With PET-MAD-S 1.6 (machine-learned potential), we obtain for Cu2HgSe4Si (I-4, #82) a bulk modulus of 62 GPa.